Calculated properties

[r2SCAN] Ga8MnSc2 (P4/mmm, tetragonal): Mn–Ga nearest-neighbor distance = 2.51 Å, shortest Ga–Ga bond length = 2.84 Å, Sc–Ga nearest-neighbor distance = 2.87 Å